{"compound": "tetragonal copper(II) oxide (CuO)", "space_group": "I4/m", "method": "r2SCAN meta-GGA", "hole effective mass in the ab plane [m_0]": 3.5, "effective mass of holes in the c direction [m_0]": 0.88, "experimental value": "CuO (monoclinic, C2/c): hole mass 0.5 m_e (polycrystal, 4.2 K, polaron mass, photoexcited holes, 35 GHz, cyclotron resonance)"}
{"compound": "monoclinic CaCr3O13P3", "space_group": "P21/m", "method": "r2SCAN+U", "m*h,b [m_0]": 3.2}